When B2K3NbO12Ta2 (space group #38) is calculated with r2SCAN (remark: doubtful), the hole mass (harmonic mean over directions) is 3.058 m_e.